First-principles data

crystal; system; functional; remark; high-frequency dielectric constant perpendicular to the c axis; ε∞ parallel to c
wurtzite Al0.67Sc0.33N doped with 33.3% Ga on the cation sites; no applied stress, one SQS realization with cell contents Sc16Al16Ga16N48; r²SCAN; the same calculation in r2SCAN+rVV10 missed its lab check; 5.33; 5.52
wurtzite-structure GaN alloyed with Sc at 33.3% cation-site occupancy, Sc atoms filling entire columns along c; supercell of Ga32Sc16N48, σij = 0 for all components; LDA; the same calculation in r2SCAN+rVV10 missed its lab check; 6.18; 6.27
wurtzite Ga0.75Sc0.25N doped with 8.33% Gd on the cation sites; no applied stress, one SQS realization with cell contents Ga32Sc12Gd4N48; LDA; the same calculation in r2SCAN+rVV10 missed its lab check; 6.33; 6.47
wurtzite AlN doped with 33.3% Gd on the cation sites; (0001) film, equibiaxial strain +1%, one SQS realization, cell contents Al32Gd16N48; PBEsol; the same calculation in r2SCAN+rVV10 missed its lab check; 5.95; 6.02
wurtzite GaN doped with 8.33% La on the cation sites; (0001) film, equibiaxial strain +2%, one SQS realization, cell contents Ga44La4N48; r²SCAN+rVV10; this method missed its lab check; 5.99; 5.97
(In, La)-codoped w-AlN with In on 12.5% and La on 12.5% of cation sites; no applied stress, one SQS realization with cell contents Al36In6La6N48; PBEsol; the same calculation in r2SCAN+rVV10 missed its lab check; 5.74; 5.92
wurtzite GaN doped with 16.7% Gd on the cation sites; (0001) film, equibiaxial strain +2%, one SQS realization, cell contents Ga40Gd8N48; LDA; the same calculation in r2SCAN+rVV10 missed its lab check; 6.41; 6.41
wurtzite Zn0.67Mg0.33O with S on 2.08% of the anion sites; stress-free, one quasi-random Zn32Mg16O47S cell; PBEsol; the same calculation in r2SCAN+rVV10 missed its lab check; 4.15; 4.25
(Zn, V)-codoped w-AlN with Zn on 4.17% and V on 2.08% of cation sites; no applied stress, one SQS realization with cell contents Al45Zn2VN48; LDA; the same calculation in r2SCAN+rVV10 missed its lab check; 4.75; 5.07
wurtzite Al0.67Sc0.33N with Mg on 2.08% of the cation sites and O on 2.08% of the anion sites; stress-free, one quasi-random Al31Sc16MgN47O cell; PBEsol; the same calculation in r2SCAN+rVV10 missed its lab check; 5.37; 5.68
wurtzite AlN with Ca on 33.3% of the cation sites and Ta on 16.7% of the cation sites; stress-free, one quasi-random Al24Ca16Ta8N48 cell; r²SCAN+rVV10; this method missed its lab check; 5.31; 5.56
(Na, Al)-codoped w-ZnO with Na on 4.17% and Al on 4.17% of cation sites; no applied stress, one SQS realization with cell contents Zn44Na2Al2O48; PBEsol; the same calculation in r2SCAN+rVV10 missed its lab check; 4.91; 4.97
wurtzite AlN with 25% In on the cation sublattice, the In atoms filling neighboring basal planes in turn; supercell of Al36In12N48, σij = 0 for all components; LDA; the same calculation in r2SCAN+rVV10 missed its lab check; 5.15; 5.47
Be-doped wurtzite GaN with 6.25% cation substitution and compensating N vacancies on 2.08% of N sites; no applied stress, one SQS realization with cell contents Ga45Be3N47; r²SCAN; the same calculation in r2SCAN+rVV10 missed its lab check; 5.41; 5.63
wurtzite GaN with Li on 8.33% of the cation sites and P on 8.33% of the cation sites; stress-free, one quasi-random Ga40Li4P4N48 cell; r²SCAN+rVV10; this method missed its lab check; 5.38; 5.59
wurtzite Al0.75Sc0.25N with Lu on 12.5% of the cation sites; stress-free, one quasi-random Al30Sc12Lu6N48 cell; HSE06; the same calculation in r2SCAN+rVV10 missed its lab check; 4.81; 5.05
wurtzite-structure AlN alloyed with Sc at 16.7% cation-site occupancy, Sc atoms filling entire columns along c; supercell of Al40Sc8N48, σij = 0 for all components; r²SCAN+rVV10; this method missed its lab check; 4.61; 4.79
wurtzite AlN with 16.7% In on the cation sublattice, the In atoms filling neighboring basal planes in turn; supercell of Al40In8N48, σij = 0 for all components; r²SCAN; the same calculation in r2SCAN+rVV10 missed its lab check; 4.57; 4.81
wurtzite Al0.75Sc0.25N doped with 8.33% La on the cation sites; (0001) film, equibiaxial strain 0%, one SQS realization, cell contents Al32Sc12La4N48; r²SCAN; the same calculation in r2SCAN+rVV10 missed its lab check; 5.26; 5.39
wurtzite GaN doped with 16.7% Y on the cation sites; (0001) film, equibiaxial strain +2%, one SQS realization, cell contents Ga40Y8N48; PBEsol; the same calculation in r2SCAN+rVV10 missed its lab check; 6.43; 6.47
wurtzite Al0.67Sc0.33N with La on 2.08% of the cation sites; stress-free, one quasi-random Al31Sc16LaN48 cell; PBEsol; the same calculation in r2SCAN+rVV10 missed its lab check; 5.57; 5.82
wurtzite AlN with Zn on 16.7% of the cation sites and Ta on 8.33% of the cation sites; stress-free, one quasi-random Al36Zn8Ta4N48 cell; r²SCAN+rVV10; this method missed its lab check; 4.83; 5.11
wurtzite Al0.67Sc0.33N doped with 8.33% La on the cation sites; (0001) film, equibiaxial strain -2%, one SQS realization, cell contents Al28Sc16La4N48; PBEsol; the same calculation in r2SCAN+rVV10 missed its lab check; 5.99; 6.12
wurtzite AlN doped with 16.7% Lu on the cation sites; (0001) film, equibiaxial strain -3%, one SQS realization, cell contents Al40Lu8N48; LDA; the same calculation in r2SCAN+rVV10 missed its lab check; 4.98; 5.18